Calculated properties

An Al atom (in AlHO; bonded to O, and to 3 O of the surface) of the adsorbed product of the step (O)2AlCl* + H2O → (O)2Al(OH)* + HCl (earlier: AlCl3 monomer binds at O-H and loses Cl as HCl, then the grafted group loses Cl as HCl to another O-H) on hydroxyl-covered (0001) face of alpha-Al₂O₃ bearing 15.3 bridged OH groups per square nanometre (adsorption density 0.73 nm⁻²) was studied in HSE06 ΔSCF on r2SCAN+rVV10 geometries (remark: not checked against measurements; the product may have lower forms), where its core-level Al 2p3/2 binding-energy shift (relative to Al bonded to 3 Cl in gaseous AlCl3) equals -5.22 eV. A surface Al atom (bonded to 3 N, and to C of the adsorbate; level with the adsorbate-free surface's top heavy atom) beside reacted AlEt3 (split into C4H10Al (on Al and N) and C2H5 (on Al)) on pristine AlN (101̄0) facet (adsorption density 1.08 nm⁻²) was studied in HSE06 ΔSCF on r2SCAN+rVV10 geometries (remark: its lab check passed, but had no case like this; other products may be lower), where its core-level Al 2p3/2 binding-energy shift (relative to the substrate's own line) equals 0.92 eV.